Calculated properties

formula	space group	system	theory	remark	result
KAu4Sn2	#120	r2SCAN structure	LAK	-	product of bulk resistivity and electron mean free path for current along a, with constant mean free path 23.2 ×10⁻¹⁶ Ω m²; ρλ along the c axis at constant λ 13.3 ×10⁻¹⁶ Ω m²; ρ·λ (constant-MFP model, with ρ taken as 3/Tr σ) 18.6 ×10⁻¹⁶ Ω m²
Ru(CO)2⁻ formation from gaseous Ru(C2H4)(CO)2 by electron-induced dipolar dissociation with loss of C2H4⁺	-	-	r2SCAN-D4//ωB97X-D3(BJ)	not checked against measurements	Eth (thermochemical, 0 K) 10.40 eV
amorphous mixed oxide of indium, gallium and zinc in the atomic proportions 5:1:6	-	H atom (neighbours Zn at 1.71 Å (which has 3 O), Zn at 1.85 Å (3 O), Zn at 1.96 Å (4 O); nearest O at 2.57 and 2.59 Å; H at 1.96 Å) at an O vacancy holding two H (charge +1; as two H on metals; the missing O was bonded to 4 Zn; nearest metals Zn at 1.8 Å, Zn at 1.9 Å, Zn at 1.9 Å, Zn at 2.1 Å and Ga at 3.5 Å)	HSE06 on r2SCAN geometries	a learned potential made the glass; the structure isn't a minimum in HSE06; this form is never the stable one in HSE06	s-channel spin population in the atom's projector augmented-wave sphere 0.111 electrons
surface reaction CH2C(CH)CH2_ads → CH2CCH2_ads + CH_ads at the Al/Rh-terminated (110) surface of RhAl	-	-	harmonic transition-state theory on optB88-vdW//rev-vdW-DF2	the same calculation in rev-vdW-DF2 missed its lab check on barriers; the saddle has no imaginary mode on a rigid slab	log10 of the forward rate constant in s⁻¹ at 200 °C 5.3; log10 of the forward rate constant in s⁻¹ at 300 °C 6.8; log10 of the forward rate constant in s⁻¹ at 400 °C 7.8; log10 kb (s⁻¹ per site, unit coverages) at 300 °C 8.5
RuO* → Ru* + O* on Ru(10-15)	-	-	harmonic transition-state theory on RPBE//rev-vdW-DF2	-	log10 of the forward rate constant in s⁻¹ at 200 °C 4.5; log10 of the forward rate constant in s⁻¹ at 300 °C 6.0; log10 of the forward rate constant in s⁻¹ at 400 °C 7.1; log10 kb (s⁻¹ per site, unit coverages) at 300 °C 5.3
O2 adsorbed on fluorinated monoclinic ZrO2(-111), with 18.0 F per nm²	-	coverage 0.75 per nm², intact	rev-vdW-DF2//r2SCAN+rVV10	not checked against measurements; the surface is metastable, as it has a lower form	adsorption energy, negative when adsorption is favourable -0.11 eV
indium monoantimonide (InSb)	-	iron in an interstitial position	HSE06	a lower state may be missing; a further charge may be stable; this method missed its lab check	lowest stable charge state 0.00 e
gas-phase silylation MoH2Cp2 + SiH2Cl2 → MoH(SiHCl2)Cp2 + H2	-	-	transition-state theory with Eckart tunneling on PBE0-D3(BJ)//ωB97X-D3(BJ)	not checked against measurements	log10(k∞/cm³ molecule⁻¹ s⁻¹) at 100 °C -35.4; log10(k∞/cm³ molecule⁻¹ s⁻¹) at 200 °C -30.8; log10(k∞/cm³ molecule⁻¹ s⁻¹) at 300 °C -27.8; log10(k∞/cm³ molecule⁻¹ s⁻¹) at 400 °C -25.6
carborundum (SiC)	#186	P substituting for Si at the 30° Si-core basal Shockley partial, 4H polytype, Burgers vector 1/3⟨1-100⟩, line along ⟨11-20⟩, glide plane (0001), core structure: glide set, with its core atoms paired along the line, one defect per 12.3 Å of line	r2SCAN	-	dNN(P), bulk, q = +1 1.82 angstrom; Lowdin charge of P, bulk defect in charge state +1 1.30 e
amorphous HfO2 with 6.7 F/nm²	-	reaction Hf(hfac)* + 3 F* → Hf vacancy + HfF3(hfac)(g) at a top Hf atom (originally bonded to 5 F and 1 O), 1.19 nm² cell	rev-vdW-DF2//r2SCAN+rVV10	not checked against measurements; a state may be metastable; one patch of a glass that a learned potential made; the surface is metastable, as it has a lower form	desorption energy of the etching product 3.60 eV
bare β-Si3N4(10-10)	-	etch step HF(g) → F (on 1 Si) + H (on 1 N), with the surface's N-Si parted (HF splitting its H-F bond, starting over Si and N), 1.32 nm² cell	HSE06-D3(BJ)//r2SCAN+rVV10	the product has a lower form	calculated E_gap (thin slab, incl. surface states, products adsorbed) 2.67 eV
bare C54-TiSi2(001)	-	C atom (bonded to 3 H and C; one of 2 alike) of intact adsorbed AlMe2(OiPr), coverage 0.64 per nm²	RPBE ΔSCF on r2SCAN+rVV10 geometries	its lab check passed, but had no case like this; the thin slab distorts; the surface is metastable, as it has a lower form; a bond of the surface opens	C 1s XPS peak position on a Fermi-referenced binding-energy scale calibrated with one measured line 285.21 eV
oxygen vacancy in amorphous In–Ga–Zn–O (In:Ga:Zn = 1:1:2)	-	162-atom sample no. 2, Fermi level at the conduction band minimum, against ½O2	r2SCAN	a learned potential made the glass; not checked against measurements	E_f + Em (lowest formation energy, long-range migration barrier), q = +2 3.24 eV
α-quartz silicon(IV) oxide	-	complex of substitutional gallium on the silicon site and substitutional carbon on the silicon site, charge 0, spin 1/2, about C1 symmetry, nucleus: O with 1 Si at 1.66 Å, with the most spin	HSE06	-	oxygen-17 hyperfine interaction tensor eigenvalue closest to zero 96.5 MHz; ¹⁷O A-tensor eigenvalue of intermediate magnitude 98.2 MHz; ¹⁷O principal hyperfine coupling constant (largest in magnitude) -308 MHz; core spin-polarisation contribution to A_iso(¹⁷O) 113 MHz
isolated Ca⁰–Cr⁰ atom pair	-	lowest electronic state found, spin-unrestricted	scalar-relativistic r2SCAN	-	excess of α over β electrons at an interatomic distance of 0.5 Å 0.00; excess of α over β electrons at an interatomic distance of 0.6 Å 0.00; excess of α over β electrons at an interatomic distance of 0.7 Å 0.00; excess of α over β electrons at an interatomic distance of 0.8 Å 0.00; excess of α over β electrons at an interatomic distance of 0.9 Å 2; excess of α over β electrons at an interatomic distance of 1 Å 2
a-Al2O3 (7.2 OH/nm²)	-	reaction OH* + CF3C2H4SH → C3H4F3S* + H2O, 1.11 nm² cell	r2SCAN+rVV10	one patch of a glass that a learned potential made; the slab has a lower form	H–O separation at the saddle point for the bond that forms 1.02 angstrom; Al–S separation at the saddle point for the bond that forms 2.79 angstrom; S–H separation at the saddle point for the bond that breaks 2.00 angstrom; Al–O separation at the saddle point for the bond that breaks 1.92 angstrom; lower limit of the transition-state imaginary frequency 64 cm⁻¹; ZPE correction to the transition-state energy, relative to the separated reactants 0.09 eV